Simulation summary

a Si dangling bond (backed by three O) with added F near the interface of nitrided SiO2 on Si0.75Ge0.25(110) strained to Si (at a depth of 6.1 Å in amorphous SiO2 from interface 1) was studied in HSE06 (remark: one site in one model; shallow levels aren't counted; a lower structure may be missing), where its defect charge q stable over the whole Si0.75Ge0.25 bandgap equals 0.00 e.